Simulation summary

Q: What does r2SCAN ΔSCF give for P on the In site next to substitutional Cd on the In site (PIn–CdIn) in ZB indium phosphide (charge +1, atom: P with 4 P at 2.21 to 2.25 Å, part of the defect) (remark: such values missed their lab check, which had only other elements; one k-point can split like atoms by about 0.3 eV)?
A: The P 2p core-level binding energy shift from the defect-free crystal is 3.50 eV, the initial-state term of ΔEB(P 2p) (defective minus perfect crystal) is 3.34 eV and the final-state contribution to the P 2p core-level shift relative to the perfect crystal is 0.16 eV.